When ScKTe2 [R-3m, No. 166] is calculated with GGA-PBEsol, the E_form is -1.25 eV per atom.